Computed values

## Zr₃AlN in Cmcm, No. 63, Mg in dilute solid solution
r2SCAN meta-GGA results
remark: it replaces Al; with a chemical potential of -1.34 eV for the replaced atom
solution energy referenced to the solute's elemental chemical potential: 0.33 eV

## Bi₃InO₆ in R3̄, No. 148, vacancy on the O sublattice, site 18f at 0.06 0.2 0.39
HSE06 hybrid DFT results
remark: further charges may be stable
ε(0/2+) − Ev: 2.02 eV
Ec − ε(0/2+): 1.37 eV

## bismutocolumbite (BiNbO₄), (100) facet, terminated by 2 O, with NbO₂ beneath
r2SCAN meta-GGA results
bulk CBM minus lowest unoccupied surface-state energy: 0.23 eV
tensile surface stress τ averaged over in-plane directions: 1.4 N/m

## BaVOF₄(110) in Fdd2, No. 43, OF-terminated, with F beneath, from the bulk band edges
HSE06 hybrid DFT results
EA: 3.3 eV

## α-Al₂O₃, complex formed by a Ge dopant on an Al site and a N dopant on an O site
HSE06 hybrid DFT results
remark: Ge_Al–N_O(+4) may not be converged
pair binding energy for (Ge_Al-N_O)⁴⁺ from Ge_Al¹⁺ + N_O³⁺ (positive if bound): -1.11 eV

## CuTaS₃ in P2₁/m, No. 11
r2SCAN+rVV10 results
exfoliation energy per unit area: 18.4 meV Å⁻²
exfoliation energy E_exf: 38 meV atom⁻¹
exfoliation energy from a more stable stacking: 20.1 meV Å⁻²

## AlPS₄ in P4̄2c, No. 112, Si dopant on an Al site, in the growth that favours it most
r2SCAN+rVV10 with HSE06 band edges results
ΔEf(q = +1) with the Fermi energy at the VBM: -0.79 eV
ΔEf(q = 0) with the Fermi energy at the VBM: 1.46 eV
ΔEf(q = -1) with the Fermi energy at the VBM: 4.68 eV

## InNbS₂(0001) in P6̄m2, No. 187, terminated by half a plane of In, with S beneath
r2SCAN meta-GGA results
E_vac − EF: 3.8 eV